Relaxed structures from a DFT study of these cases:
- MoF6 adsorbed on a full inhibitor layer of ethanol (bound by EtOH → C2H5O* + ½ H2; 5.9 per nm²) on bare Mo(110)
- the reaction MoF6 → MoF4* + F* + F* at a full inhibitor layer of ethanol (bound by EtOH → C2H5O* + ½ H2; 5.9 per nm²) on bare Mo(110)
- MoF6 adsorbed on a full inhibitor layer of ethanol (bound by EtOH → C2H5O* + ½ H2; 5.9 per nm²), less one molecule per cell, on bare Mo(110)
- the reaction MoF6 → MoF4* + F* + F* at a full inhibitor layer of ethanol (bound by EtOH → C2H5O* + ½ H2; 5.9 per nm²), less one molecule per cell, on bare Mo(110)

They can include metastable forms and reference structures, such as a clean host or a free molecule. Learned potentials proposed many of the starting structures, and made any amorphous part.

A slab (C16F6H40Mo89O8), relaxed in r2SCAN+rVV10 with the first 44 atoms held:
159
Lattice="12.9631 0 0 -6.1003 11.8623 0 0 0 27.5" pbc="T T F"
Mo 6.482 0 6
Mo 9.15 0.539 6
Mo 11.819 1.078 6
Mo 1.525 1.618 6
Mo 4.194 2.157 6
Mo 6.863 2.696 6
Mo 9.532 3.235 6
Mo -0.762 3.774 6
Mo 1.906 4.314 6
Mo 4.575 4.853 6
Mo 7.244 5.392 6
Mo -3.05 5.931 6
Mo -0.381 6.47 6
Mo 2.288 7.01 6
Mo 4.957 7.549 6
Mo 7.625 8.088 6
Mo -2.669 8.627 6
Mo 0 9.166 6
Mo 2.669 9.706 6
Mo 5.338 10.245 6
Mo -4.957 10.784 6
Mo -2.288 11.323 6
Mo 0 0 8.223
Mo 2.669 0.539 8.223
Mo 5.338 1.078 8.223
Mo 8.007 1.618 8.223
Mo 10.676 2.157 8.223
Mo 0.381 2.696 8.223
Mo 3.05 3.235 8.223
Mo 5.719 3.774 8.223
Mo 8.388 4.314 8.223
Mo -1.906 4.853 8.223
Mo 0.763 5.392 8.223
Mo 3.431 5.931 8.223
Mo 6.1 6.47 8.223
Mo 8.769 7.01 8.223
Mo -1.525 7.549 8.223
Mo 1.144 8.088 8.223
Mo 3.813 8.627 8.223
Mo 6.482 9.166 8.223
Mo -3.813 9.706 8.223
Mo -1.144 10.245 8.223
Mo 1.525 10.784 8.223
Mo 4.194 11.323 8.223
Mo 1.542 1.61 10.449
Mo 9.527 3.228 10.431
Mo -0.747 3.779 10.449
Mo 1.897 4.321 10.43
Mo 4.934 7.55 10.429
Mo -2.668 8.637 10.389
Mo 2.678 9.703 10.406
Mo -4.948 10.792 10.45
Mo 6.501 0.004 10.466
Mo 9.155 0.529 10.461
Mo 11.821 1.078 10.467
Mo 4.201 2.186 10.452
Mo 6.88 2.713 10.488
Mo 4.582 4.878 10.475
Mo 7.246 5.39 10.501
Mo 9.89 5.925 10.465
Mo -0.387 6.464 10.48
Mo 2.279 7.003 10.484
Mo 7.624 8.088 10.458
Mo 0.009 9.169 10.468
Mo 5.337 10.254 10.486
Mo -2.266 11.34 10.48
Mo 8.86 7.075 12.55
Mo 2.631 0.604 12.589
Mo 8.053 1.676 12.6
Mo 10.709 2.046 12.593
Mo 0.382 2.786 12.606
Mo 3.095 3.296 12.608
Mo 5.762 3.71 12.622
Mo -1.943 4.676 12.577
Mo 3.399 5.856 12.622
Mo -1.55 7.542 12.598
Mo 1.183 8.149 12.576
Mo 6.469 9.144 12.562
Mo -3.795 9.783 12.604
Mo -1.241 10.212 12.57
Mo 1.527 10.772 12.642
Mo 4.074 11.171 12.623
Mo 0.083 0.106 12.732
Mo 5.358 1.132 12.707
Mo 6.097 6.602 12.678
Mo 3.852 8.608 12.652
Mo 0.807 5.463 12.774
Mo 8.577 4.308 12.869
O 11.243 0.472 14.041
O 7.731 6.059 14.025
O 7.535 10.278 14.047
O -0.119 11.328 14.006
O 3.623 1.733 14.102
O -0.394 4.245 14.098
O 4.463 6.895 14.136
O 0.007 7.132 14.052
F 7.638 1.5 14.737
F 6.084 3.644 14.787
F 8.676 3.777 14.986
H 11.126 3.457 15.313
C 10.94 0.701 15.44
C -0.938 4.071 15.425
C 7.713 6.481 15.413
H -3.191 7.077 15.433
C -0.209 7.442 15.442
H 7.288 7.489 15.398
C -0.359 11.128 15.423
H 2.144 1.39 15.476
H 10.178 1.481 15.487
C 3.183 1.742 15.48
H 2.705 3.829 15.488
C 4.302 6.511 15.517
H -0.437 8.507 15.497
C 7.575 10.299 15.485
H -1.162 10.388 15.505
H 3.513 10.895 15.524
H 3.306 6.078 15.621
H -3.557 9.181 15.638
H 1.389 9.888 15.601
H 5.023 5.721 15.734
H -3.348 10.933 15.652
H 5.393 0.21 15.833
H -1.264 5.048 15.782
H -1.097 6.899 15.77
H 7.168 11.26 15.814
H 11.851 1.077 15.912
H 6.915 9.509 15.852
H 3.787 1.034 16.046
H 0.46 2.535 15.952
H 7.045 5.821 15.958
H 1.848 7.687 15.964
C -3.983 10.119 15.999
C 3.288 3.118 16.081
H 4.321 3.449 16.113
C 9.077 6.505 16.055
H 3.814 8.514 16.124
C 0.885 10.692 16.148
C 4.329 11.319 16.114
Mo 7.339 2.868 16.17
H 9.469 5.501 16.196
H 1.236 6.041 16.18
H 5.099 10.558 16.215
C 0.988 7.098 16.281
H 1.574 11.525 16.261
C 0.023 3.433 16.391
C 4.469 7.697 16.432
H 5.495 8.064 16.422
H 0.83 4.104 16.672
F 5.964 1.871 17.023
H 8.995 6.988 17.032
H 2.902 3.1 17.103
H -3.982 10.112 17.093
H 0.623 10.328 17.145
H 3.946 11.578 17.103
F 8.766 2.13 17.168
H -0.521 3.15 17.296
H 0.785 7.313 17.333
F 7.026 4.281 17.395
H 4.22 7.415 17.458

A slab (C16H40Mo88O8), relaxed in r2SCAN+rVV10 with the first 44 atoms held:
152
Lattice="12.9631 0 0 -6.1003 11.8623 0 0 0 25" pbc="T T F"
Mo 6.482 0 6
Mo 9.15 0.539 6
Mo 11.819 1.078 6
Mo 1.525 1.618 6
Mo 4.194 2.157 6
Mo 6.863 2.696 6
Mo 9.532 3.235 6
Mo -0.762 3.774 6
Mo 1.906 4.314 6
Mo 4.575 4.853 6
Mo 7.244 5.392 6
Mo -3.05 5.931 6
Mo -0.381 6.47 6
Mo 2.288 7.01 6
Mo 4.957 7.549 6
Mo 7.625 8.088 6
Mo -2.669 8.627 6
Mo 0 9.166 6
Mo 2.669 9.706 6
Mo 5.338 10.245 6
Mo -4.957 10.784 6
Mo -2.288 11.323 6
Mo 0 0 8.223
Mo 2.669 0.539 8.223
Mo 5.338 1.078 8.223
Mo 8.007 1.618 8.223
Mo 10.676 2.157 8.223
Mo 0.381 2.696 8.223
Mo 3.05 3.235 8.223
Mo 5.719 3.774 8.223
Mo 8.388 4.314 8.223
Mo -1.906 4.853 8.223
Mo 0.763 5.392 8.223
Mo 3.431 5.931 8.223
Mo 6.1 6.47 8.223
Mo 8.769 7.01 8.223
Mo -1.525 7.549 8.223
Mo 1.144 8.088 8.223
Mo 3.813 8.627 8.223
Mo 6.482 9.166 8.223
Mo -3.813 9.706 8.223
Mo -1.144 10.245 8.223
Mo 1.525 10.784 8.223
Mo 4.194 11.323 8.223
Mo 4.199 2.175 10.446
Mo 6.87 2.699 10.449
Mo 9.534 3.232 10.407
Mo 1.9 4.321 10.447
Mo 4.933 7.551 10.438
Mo -2.673 8.629 10.404
Mo 2.679 9.712 10.42
Mo -4.955 10.784 10.447
Mo 9.165 0.528 10.461
Mo 11.822 1.078 10.478
Mo 1.534 1.608 10.45
Mo -0.758 3.78 10.463
Mo 4.575 4.887 10.459
Mo 7.259 5.406 10.461
Mo 9.899 5.934 10.467
Mo -0.384 6.466 10.48
Mo 2.279 7.012 10.48
Mo 7.619 8.08 10.477
Mo 0.01 9.173 10.475
Mo 5.344 10.254 10.495
Mo -2.267 11.337 10.483
Mo 0.395 11.86 10.464
Mo 5.758 3.728 12.524
Mo 2.617 0.574 12.573
Mo 8.021 1.73 12.551
Mo 10.66 2.088 12.63
Mo 0.387 2.77 12.608
Mo 3.132 3.268 12.622
Mo -1.93 4.69 12.592
Mo 3.417 5.842 12.62
Mo 8.865 7.049 12.601
Mo -1.56 7.524 12.609
Mo 1.177 8.149 12.573
Mo 6.474 9.132 12.572
Mo -3.791 9.772 12.608
Mo -1.254 10.215 12.585
Mo 4.061 11.204 12.641
Mo 0.084 0.11 12.741
Mo 5.396 1.148 12.749
Mo 8.428 4.309 12.678
Mo 0.809 5.462 12.743
Mo 6.116 6.549 12.714
Mo 3.852 8.612 12.655
Mo 1.514 10.842 12.659
O 11.253 0.51 14.071
O 3.634 1.636 14.093
O -0.363 4.283 14.092
O 7.75 5.875 14.06
O 4.441 6.917 14.14
O -0.016 7.212 14.102
O 7.555 10.237 14.057
O -0.151 11.35 14.069
H -0.425 8.82 15.289
C 11.017 0.846 15.45
C -0.224 7.752 15.415
H 2.191 1.636 15.526
C 3.281 1.564 15.476
H 10.186 1.564 15.464
C -0.593 4.317 15.503
C 7.68 5.821 15.49
C 4.242 6.579 15.517
C 7.648 10.168 15.484
C -0.15 11.447 15.503
H 3.206 6.248 15.63
H -3.954 8.495 15.563
H -3.166 10.068 15.561
H 8.004 0.115 15.702
H -1.47 3.693 15.703
H 6.918 5.076 15.747
H 1.615 10.234 15.719
H 3.852 10.88 15.746
H 5.628 0.593 15.766
H 11.916 1.352 15.821
H 3.648 3.642 15.832
H 9.302 4.448 15.769
H -0.852 5.344 15.769
H 4.884 5.725 15.751
H 9.782 6.15 15.788
H 7.344 6.804 15.839
H -1.134 7.301 15.831
H 6.782 9.609 15.847
H 3.559 0.577 15.858
H 1.85 7.976 15.859
C -4.031 9.517 15.943
H -0.885 10.737 15.897
H -5.381 11.194 15.867
H 1.505 4.356 15.953
H 0.756 2.768 16.119
C 9.006 5.447 16.101
H 3.958 8.629 16.083
C 1.227 11.198 16.057
H 5.032 2.613 16.187
C 3.943 2.678 16.253
C 0.603 3.834 16.281
C 0.962 7.54 16.318
C 4.565 11.502 16.29
C 4.533 7.76 16.41
H 5.591 8.024 16.371
H 1.145 6.48 16.495
H 5.435 10.896 16.528
H -3.994 9.498 17.037
H 8.929 5.456 17.192
H 1.21 11.211 17.15
H 4.103 11.825 17.226
H 3.645 2.64 17.304
H 0.79 8.029 17.281
H 0.457 4.008 17.351
H 4.27 7.53 17.446

A slab (C16F6H40Mo89O8, net moment 2.3 μB), relaxed in r2SCAN+rVV10 with the first 44 atoms held:
159
Lattice="12.9631 0 0 -6.1003 11.8623 0 0 0 27.5" pbc="T T F"
Mo 6.482 0 6
Mo 9.15 0.539 6
Mo 11.819 1.078 6
Mo 1.525 1.618 6
Mo 4.194 2.157 6
Mo 6.863 2.696 6
Mo 9.532 3.235 6
Mo -0.762 3.774 6
Mo 1.906 4.314 6
Mo 4.575 4.853 6
Mo 7.244 5.392 6
Mo -3.05 5.931 6
Mo -0.381 6.47 6
Mo 2.288 7.01 6
Mo 4.957 7.549 6
Mo 7.625 8.088 6
Mo -2.669 8.627 6
Mo 0 9.166 6
Mo 2.669 9.706 6
Mo 5.338 10.245 6
Mo -4.957 10.784 6
Mo -2.288 11.323 6
Mo 0 0 8.223
Mo 2.669 0.539 8.223
Mo 5.338 1.078 8.223
Mo 8.007 1.618 8.223
Mo 10.676 2.157 8.223
Mo 0.381 2.696 8.223
Mo 3.05 3.235 8.223
Mo 5.719 3.774 8.223
Mo 8.388 4.314 8.223
Mo -1.906 4.853 8.223
Mo 0.763 5.392 8.223
Mo 3.431 5.931 8.223
Mo 6.1 6.47 8.223
Mo 8.769 7.01 8.223
Mo -1.525 7.549 8.223
Mo 1.144 8.088 8.223
Mo 3.813 8.627 8.223
Mo 6.482 9.166 8.223
Mo -3.813 9.706 8.223
Mo -1.144 10.245 8.223
Mo 1.525 10.784 8.223
Mo 4.194 11.323 8.223
Mo 1.544 1.611 10.448
Mo 9.528 3.228 10.43
Mo -0.747 3.779 10.449
Mo 1.897 4.321 10.428
Mo 4.933 7.551 10.428
Mo -2.669 8.637 10.388
Mo 2.677 9.703 10.405
Mo 6.504 0.006 10.467
Mo 9.155 0.529 10.46
Mo 11.821 1.077 10.467
Mo 4.203 2.186 10.451
Mo 6.884 2.714 10.488
Mo 4.581 4.877 10.475
Mo 7.243 5.39 10.501
Mo 9.887 5.924 10.465
Mo -0.388 6.464 10.48
Mo 2.278 7.003 10.483
Mo 7.625 8.088 10.457
Mo 0.008 9.17 10.469
Mo 5.337 10.253 10.487
Mo -4.948 10.792 10.451
Mo -2.265 11.339 10.481
Mo 8.858 7.069 12.55
Mo 2.633 0.605 12.59
Mo 8.054 1.672 12.606
Mo 10.708 2.04 12.591
Mo 0.383 2.786 12.604
Mo 3.095 3.3 12.606
Mo 5.759 3.709 12.629
Mo -1.944 4.672 12.574
Mo 3.394 5.858 12.62
Mo -1.551 7.542 12.597
Mo 1.182 8.15 12.575
Mo 6.471 9.139 12.563
Mo -3.794 9.784 12.604
Mo -1.244 10.21 12.572
Mo 1.528 10.771 12.645
Mo 4.076 11.167 12.621
Mo 0.086 0.106 12.731
Mo 5.361 1.138 12.706
Mo 6.093 6.608 12.678
Mo 3.85 8.606 12.652
Mo 0.806 5.465 12.776
Mo 8.585 4.301 12.887
O 11.246 0.471 14.033
O 7.724 6.053 14.016
O 0.005 7.133 14.049
O 7.536 10.278 14.044
O -0.123 11.327 13.997
O 3.63 1.737 14.094
O -0.395 4.245 14.092
O 4.461 6.89 14.132
F 7.67 1.444 14.696
F 6.043 3.705 14.741
F 8.715 3.804 14.96
H 11.12 3.475 15.318
C 10.942 0.703 15.436
C -0.935 4.076 15.424
C 7.706 6.459 15.413
H -3.208 7.099 15.417
C -0.214 7.45 15.439
H 7.252 7.455 15.41
C -0.349 11.147 15.424
H 2.16 1.386 15.476
H 10.181 1.483 15.483
C 3.196 1.745 15.479
H 2.715 3.832 15.481
C 4.302 6.512 15.519
H -0.431 8.519 15.487
C 7.578 10.294 15.484
H -1.168 10.426 15.519
H 3.514 10.9 15.518
H 3.308 6.074 15.621
H -3.543 9.194 15.63
H 1.386 9.882 15.59
H 5.028 5.728 15.74
H -3.352 10.95 15.654
H 5.437 0.243 15.83
H -1.244 5.058 15.783
H -1.111 6.918 15.762
H 6.927 9.494 15.846
H 7.16 11.248 15.816
H 11.855 1.077 15.904
H 0.455 2.526 15.936
H 3.811 1.044 16.041
H 7.066 5.771 15.959
C 9.074 6.514 16.043
H 1.842 7.676 15.97
C -3.979 10.126 15.996
C 3.297 3.121 16.077
H 4.33 3.45 16.122
H 3.797 8.515 16.116
C 0.894 10.692 16.138
C 4.33 11.322 16.109
Mo 7.318 2.861 16.159
H 9.484 5.517 16.183
H 1.213 6.037 16.189
H 5.098 10.56 16.213
H 1.59 11.52 16.249
C 0.975 7.097 16.284
C 0.026 3.426 16.382
C 4.459 7.703 16.426
H 5.483 8.078 16.413
H 0.84 4.088 16.662
F 5.918 1.856 17.03
H 8.989 6.997 17.02
F 8.769 2.091 17.125
H 2.905 3.101 17.096
H -3.977 10.114 17.089
H 0.632 10.332 17.136
H 3.943 11.586 17.095
H -0.515 3.142 17.288
H 0.769 7.317 17.334
F 6.894 4.291 17.372
H 4.216 7.423 17.453

A slab (C16F6H40Mo89O8), relaxed in r2SCAN+rVV10 with the first 44 atoms held:
159
Lattice="12.9631 0 0 -6.1003 11.8623 0 0 0 27.5" pbc="T T F"
Mo 6.482 0 6
Mo 9.15 0.539 6
Mo 11.819 1.078 6
Mo 1.525 1.618 6
Mo 4.194 2.157 6
Mo 6.863 2.696 6
Mo 9.532 3.235 6
Mo -0.762 3.774 6
Mo 1.906 4.314 6
Mo 4.575 4.853 6
Mo 7.244 5.392 6
Mo -3.05 5.931 6
Mo -0.381 6.47 6
Mo 2.288 7.01 6
Mo 4.957 7.549 6
Mo 7.625 8.088 6
Mo -2.669 8.627 6
Mo 0 9.166 6
Mo 2.669 9.706 6
Mo 5.338 10.245 6
Mo -4.957 10.784 6
Mo -2.288 11.323 6
Mo 0 0 8.223
Mo 2.669 0.539 8.223
Mo 5.338 1.078 8.223
Mo 8.007 1.618 8.223
Mo 10.676 2.157 8.223
Mo 0.381 2.696 8.223
Mo 3.05 3.235 8.223
Mo 5.719 3.774 8.223
Mo 8.388 4.314 8.223
Mo -1.906 4.853 8.223
Mo 0.763 5.392 8.223
Mo 3.431 5.931 8.223
Mo 6.1 6.47 8.223
Mo 8.769 7.01 8.223
Mo -1.525 7.549 8.223
Mo 1.144 8.088 8.223
Mo 3.813 8.627 8.223
Mo 6.482 9.166 8.223
Mo -3.813 9.706 8.223
Mo -1.144 10.245 8.223
Mo 1.525 10.784 8.223
Mo 4.194 11.323 8.223
Mo 9.156 0.53 10.442
Mo 11.833 1.064 10.445
Mo 1.552 1.605 10.412
Mo -2.68 8.625 10.424
Mo 2.662 9.689 10.449
Mo 4.199 2.169 10.458
Mo 6.84 2.702 10.469
Mo 9.526 3.227 10.451
Mo -0.772 3.77 10.461
Mo 1.884 4.316 10.454
Mo 4.561 4.852 10.455
Mo 7.237 5.414 10.491
Mo 9.886 5.935 10.469
Mo -0.396 6.471 10.479
Mo 2.272 7.008 10.48
Mo 4.939 7.542 10.469
Mo 7.618 8.082 10.489
Mo -0.005 9.162 10.465
Mo 5.327 10.238 10.453
Mo -4.978 10.761 10.457
Mo -2.252 11.341 10.456
Mo 0.395 11.858 10.462
Mo 0.058 0.116 12.589
Mo 2.591 0.461 12.58
Mo 8.078 1.661 12.643
Mo 10.677 2.075 12.584
Mo 0.33 2.665 12.613
Mo 3.046 3.165 12.588
Mo 5.745 3.695 12.629
Mo 0.762 5.337 12.614
Mo 3.369 5.77 12.638
Mo 6.1 6.475 12.626
Mo -1.478 7.46 12.635
Mo 3.829 8.602 12.586
Mo -3.73 9.765 12.573
Mo -1.195 10.206 12.563
Mo 1.539 10.813 12.612
Mo 4.145 11.188 12.612
Mo 8.376 4.301 12.709
Mo -1.92 4.857 12.669
Mo 8.799 7.095 12.653
Mo 1.131 8.096 12.697
Mo 6.382 9.136 12.729
Mo 5.319 1.103 12.778
O -0.32 4.198 14.049
O 7.665 5.971 14.045
O 2.85 7.4 14.024
O 3.528 1.592 14.073
F 5.013 5.43 14.132
O 8.126 8.836 14.115
O 5.801 10.955 14.074
O -0.12 11.316 14.052
F 5.901 2.442 14.329
O -0.095 7.316 14.33
F 9.855 4.443 14.492
F 10.937 2.031 14.719
Mo 9.007 2.538 14.819
H -5.256 10.469 15.229
H -0.955 8.907 15.319
H 2.157 10.892 15.337
C 7.341 6.184 15.448
C 2.976 7.131 15.435
H -1.789 7.371 15.449
C -4.864 9.473 15.409
H -2.819 10.085 15.381
H -0.087 1.007 15.497
C 3.299 1.45 15.488
C -0.437 4.335 15.482
H 3.404 6.132 15.545
H 6.77 7.115 15.473
C -0.796 7.835 15.469
H 1.132 9.456 15.487
C 5.429 11.188 15.466
C 0.078 11.328 15.483
H 4.409 11.577 15.462
H 2.213 1.382 15.616
H -0.837 5.331 15.664
H 4.849 8.124 15.672
H 3.724 0.492 15.794
H 6.341 0.503 15.782
H 3.639 3.546 15.816
H -1.168 3.604 15.818
H 1.639 4.809 15.789
H 6.695 5.367 15.754
H 9.342 6.843 15.806
H 1.967 7.119 15.839
C 1.272 10.482 15.827
F 7.737 3.454 15.898
F 8.708 1.041 15.971
H 1.237 3.1 15.959
H 7.398 8.924 16.046
H 3.449 9.147 16.027
H 5.419 10.215 15.955
H -0.833 10.952 15.959
C 3.854 8.141 16.122
C -3.523 9.625 16.081
C 12.441 0.295 16.203
C 0.886 4.112 16.155
C 3.881 2.593 16.292
C 8.568 6.275 16.32
H 4.963 2.529 16.375
H -3.111 8.687 16.441
H 8.959 5.292 16.563
H -5.814 11.658 16.739
C -0.189 7.586 16.841
H 11.851 0.864 16.923
H -3.643 10.296 16.938
H 1.455 10.494 16.904
H 0.035 6.535 17.011
H 0.713 8.167 17.024
H 0.782 4.234 17.237
H 8.314 6.794 17.249
H 3.944 7.895 17.184
H 3.44 2.589 17.293
H -0.929 7.891 17.587

A slab (C16F6H40Mo89O8, net moment 1 μB), relaxed in r2SCAN+rVV10 with the first 44 atoms held:
159
Lattice="12.9631 0 0 -6.1003 11.8623 0 0 0 27.5" pbc="T T F"
Mo 6.482 0 6
Mo 9.15 0.539 6
Mo 11.819 1.078 6
Mo 1.525 1.618 6
Mo 4.194 2.157 6
Mo 6.863 2.696 6
Mo 9.532 3.235 6
Mo -0.762 3.774 6
Mo 1.906 4.314 6
Mo 4.575 4.853 6
Mo 7.244 5.392 6
Mo -3.05 5.931 6
Mo -0.381 6.47 6
Mo 2.288 7.01 6
Mo 4.957 7.549 6
Mo 7.625 8.088 6
Mo -2.669 8.627 6
Mo 0 9.166 6
Mo 2.669 9.706 6
Mo 5.338 10.245 6
Mo -4.957 10.784 6
Mo -2.288 11.323 6
Mo 0 0 8.223
Mo 2.669 0.539 8.223
Mo 5.338 1.078 8.223
Mo 8.007 1.618 8.223
Mo 10.676 2.157 8.223
Mo 0.381 2.696 8.223
Mo 3.05 3.235 8.223
Mo 5.719 3.774 8.223
Mo 8.388 4.314 8.223
Mo -1.906 4.853 8.223
Mo 0.763 5.392 8.223
Mo 3.431 5.931 8.223
Mo 6.1 6.47 8.223
Mo 8.769 7.01 8.223
Mo -1.525 7.549 8.223
Mo 1.144 8.088 8.223
Mo 3.813 8.627 8.223
Mo 6.482 9.166 8.223
Mo -3.813 9.706 8.223
Mo -1.144 10.245 8.223
Mo 1.525 10.784 8.223
Mo 4.194 11.323 8.223
Mo 9.157 0.528 10.44
Mo 11.834 1.062 10.446
Mo 1.554 1.605 10.41
Mo 9.523 3.226 10.445
Mo -2.681 8.622 10.428
Mo 2.662 9.692 10.448
Mo 6.5 0.002 10.47
Mo 4.196 2.168 10.455
Mo 6.834 2.702 10.47
Mo -0.771 3.769 10.462
Mo 1.883 4.317 10.457
Mo 4.558 4.855 10.452
Mo 7.237 5.413 10.486
Mo 9.889 5.929 10.462
Mo -0.399 6.468 10.484
Mo 2.268 7.01 10.483
Mo 4.939 7.541 10.467
Mo 7.621 8.08 10.488
Mo -0.003 9.165 10.466
Mo 5.33 10.236 10.451
Mo -4.975 10.761 10.458
Mo -2.25 11.341 10.455
Mo 0.068 0.106 12.584
Mo 2.595 0.463 12.581
Mo 10.694 2.063 12.576
Mo 0.337 2.668 12.613
Mo 3.046 3.168 12.587
Mo 5.728 3.704 12.614
Mo 0.753 5.343 12.63
Mo 3.368 5.77 12.64
Mo 6.097 6.479 12.629
Mo -1.486 7.453 12.627
Mo 3.826 8.607 12.583
Mo -3.723 9.763 12.574
Mo -1.193 10.21 12.568
Mo 1.542 10.824 12.619
Mo 4.145 11.187 12.613
Mo 8.099 1.698 12.685
Mo 8.372 4.326 12.682
Mo -1.937 4.832 12.672
Mo 8.8 7.092 12.664
Mo 1.129 8.109 12.694
Mo 6.385 9.13 12.727
Mo 5.313 1.104 12.775
O 7.663 5.945 14.04
O 2.846 7.405 14.016
O 3.529 1.594 14.074
O -0.335 4.19 14.053
F 5 5.455 14.142
O 8.143 8.801 14.101
O 5.821 10.932 14.065
O -0.117 11.324 14.053
F 5.897 2.457 14.308
O -0.067 7.279 14.307
F 9.799 4.345 14.491
F 10.993 1.953 14.683
Mo 9.037 2.423 14.892
H -0.945 8.86 15.295
H -5.271 10.38 15.274
H 2.17 10.899 15.348
C 2.969 7.139 15.429
H -1.766 7.315 15.42
C -0.777 7.789 15.447
C 8.114 9.392 15.418
H -2.82 10.057 15.386
H -0.034 0.952 15.493
C 3.304 1.45 15.491
C -0.459 4.302 15.487
H 3.38 6.133 15.542
C 7.349 6.079 15.456
H 6.738 6.981 15.532
H 1.129 9.47 15.49
C 5.472 11.139 15.469
C 0.093 11.351 15.483
H 4.446 11.51 15.489
H 2.22 1.382 15.622
H 6.745 5.218 15.729
H -0.885 5.285 15.686
H 4.857 8.102 15.661
H 3.729 0.491 15.794
H 6.37 0.529 15.768
H -1.173 3.548 15.809
H 3.636 3.547 15.822
H 1.603 4.824 15.817
H 9.343 6.77 15.813
H 1.961 7.145 15.834
C 1.278 10.494 15.831
H 1.245 3.101 15.939
H 5.49 10.159 15.943
F 7.722 3.276 15.997
H 7.437 8.8 16.042
H 3.474 9.15 16.013
H -0.82 10.992 15.969
F 8.931 0.954 16.125
C 3.862 8.137 16.112
C -3.505 9.56 16.08
C 12.48 0.253 16.203
C 0.867 4.098 16.161
C 3.889 2.593 16.292
C 8.582 6.18 16.322
H 4.973 2.535 16.363
H -3.067 8.623 16.41
H 8.991 5.2 16.548
C -0.176 7.547 16.823
H -5.784 11.619 16.757
H 11.883 0.836 16.907
H 1.455 10.505 16.909
H 0.086 6.503 16.985
H 0.699 8.161 17.023
H -3.634 10.203 16.956
H 0.756 4.187 17.245
H 3.949 7.894 17.174
H 3.459 2.582 17.297
H 8.323 6.679 17.26
H -0.936 7.815 17.563
